## 6-atom nickel cluster supported on monolayer HfS₂ in the 1T phase, minimum-energy piled-up or vertical arrangement
r2SCAN+rVV10 results
shortest Ni-Ni bond length in the cluster: 2.41 Å
minimum distance to surface S atoms: 1.99 Å
cluster net charge from Bader analysis: 0.90 e
m_s of the cluster (Hirshfeld, net): 0.0 μB
adhesion energy relative to the free cluster frozen in its supported geometry (positive = bound): 10.68 eV